Within vdW-DF-C09, NaBaBi in F-43m is found to have a hole effective mass (harmonic mean over directions) of 1.678 mₑ, a Voigt–Reuss–Hill shear modulus of 8.23 GPa, a Young's modulus (Voigt–Reuss–Hill average) of 22.10 GPa, a stiffness matrix element C11 of 38.95 GPa and a stiffness matrix element C12 of 15.58 GPa.